Computed values

C_Si near the 4H-SiC(1-100)/SiO2 interface, on the 4H-SiC side, 2.1 Å from interface 2, site with 4 C nearest neighbors
functional: TASK
remark: one site in one model; shallow levels aren't counted
stable charge across the gap of 4H-SiC: 0.00 e